{"formula": "cubic Pt (111) on a rhombohedral KBiS2 (10-14) substrate", "xc": "r2SCAN+rVV10", "remark": "this method failed a lab check: work of separation", "W_sep [J m⁻²]": 1.55}
{"formula": "BaCaGeS4", "sg": "P21/m", "xc": "derived from HSE06 and from an estimate of the branch point (r2SCAN+rVV10)", "shifted branch point energy EBP above the conduction band edge [eV]": -1.781}
{"formula": "cubic GaAs (110)/orthorhombic SrSnO3 (001) heterojunction", "xc": "r2SCAN+rVV10 with HSE06 band edges", "valence band offset of the film with respect to the substrate [eV]": 3.61, "conduction band offset of the film with respect to the substrate [eV]": 1.35}
{"formula": "Fd-3m SrPd2(111) on C2/c Y2SiO5(11-1)", "xc": "r2SCAN+rVV10", "remark": "this method failed a lab check: work of separation", "W_sep [J m⁻²]": 1.17}
{"formula": "Bi(0001) on KCl(110) (rock salt structure)", "xc": "r2SCAN+rVV10 with HSE06 band edges", "Schottky barrier height for electrons [eV]": 3.10}
{"formula": "cubic HgF2 (110) on a tetragonal BaTiO3 (110) substrate", "xc": "r2SCAN+rVV10", "W_sep [J m⁻²]": 2.01, "shortest distance across the interface [angstrom]": 1.97, "interfacial dipole energy [eV]": -0.589}
{"formula": "In0.125Al0.875N/GaN heterojunction, (10−10) orientation, at the in-plane lattice constant of In0.125Al0.875N", "xc": "HSE06+SOC", "conduction band offset of the second layer with respect to the first layer [eV]": -0.469, "theoretical bandgap of the first layer [eV]": 4.41, "theoretical bandgap of the second layer [eV]": 3.36}
{"formula": "rhombohedral Cr2O3 (0001)/cubic Na2Te (111) heterojunction", "xc": "r2SCAN+rVV10 with HSE06 band edges", "valence band offset of the film with respect to the substrate [eV]": -1.08, "conduction band offset of the film with respect to the substrate [eV]": 0.742}
{"formula": "orthorhombic FeB (210) on a cubic BaMoO3 (100) substrate", "xc": "r2SCAN+rVV10", "W_sep [J m⁻²]": 2.05, "shortest distance across the interface [angstrom]": 2.11, "work function of the film minus that of the substrate [eV]": 1.85}
{"formula": "SrMgAg2", "sg": "Pnma, no. 62", "xc": "DFT (r2SCAN)", "magnetization M [μB/atom]": 0.0}
{"formula": "cubic GeTe (100)/cubic CaS (100) heterojunction", "xc": "r2SCAN+rVV10 with HSE06 band edges", "valence band offset of the film with respect to the substrate [eV]": 2.35, "conduction band offset of the film with respect to the substrate [eV]": -0.767}
{"formula": "rhombohedral GeTe (11-20)/tetragonal ZrO2 (001) heterojunction", "xc": "r2SCAN+rVV10 with HSE06 band edges", "valence band offset of the film with respect to the substrate [eV]": 4.26, "conduction band offset of the film with respect to the substrate [eV]": -0.729}
{"formula": "R-3m Sb2Te2Se(0001) on Ama2 Sr2SnS4(100)", "xc": "r2SCAN+rVV10 with HSE06 band edges", "valence band offset of the film with respect to the substrate [eV]": 1.15, "conduction band offset of the film with respect to the substrate [eV]": -2.23}
{"formula": "orthorhombic Y3TaO7 (100) on a cubic BaSnO3 (110) substrate", "xc": "r2SCAN+rVV10", "W_sep [J m⁻²]": 1.57, "shortest distance across the interface [angstrom]": 2.00, "interfacial dipole energy [eV]": -0.184}
{"formula": "P4/mmm K2PdCl4(100) on Fd-3m Ge(111)", "xc": "r2SCAN+rVV10", "W_sep [J m⁻²]": 0.286, "shortest distance across the interface [angstrom]": 3.30, "interfacial dipole energy [eV]": -1.50}
{"formula": "monoclinic CuAl (001) on a tetragonal Cu2CdGeTe4 (001) substrate", "xc": "r2SCAN+rVV10", "shortest distance across the interface [angstrom]": 2.37, "interfacial dipole energy [eV]": -0.150}